| Formula | Space group | System | Method | Remark | Isotropic hyperfine coupling constant of ¹⁷⁷Hf [MHz] | ¹⁷⁷Hf anisotropic hyperfine parameter b (A∥ = a + 2b) [MHz] |
|---|---|---|---|---|---|---|
| baddeleyite-type HfO2 | - | F_O–N_O center, charge +1, spin 1/2, on the O site with 3 Hf at a mean 2.08 Å and the O site with 3 Hf at a mean 2.08 Å, about C1 symmetry, nucleus: Hf with 5 O at 2.06 to 2.19 Å, 1 N at 2.10 Å and 1 F at 2.17 Å, 2.1 Å from the atom with the most spin | r2SCAN on HSE06 geometries | this charge is never the stable one; the isotropic part lacks core polarization | -26.5 | 2.60 |
| ordered Hf0.5Zr0.5O2 | Pc, no. 7 | V_O–V_O center, polar orthorhombic phase, Hf and Zr in alternate (001) planes, charge +1, spin 1/2, on the O site with 1 Hf and 2 Zr at a mean 2.11 Å and the O site with 2 Hf and 2 Zr at a mean 2.19 Å, about C1 symmetry, nucleus: Hf with 7 O at 2.04 to 2.26 Å, 6.5 Å from the atom with the most spin | r2SCAN on HSE06 geometries | the isotropic part lacks core polarization | 10.6 | 0.34 |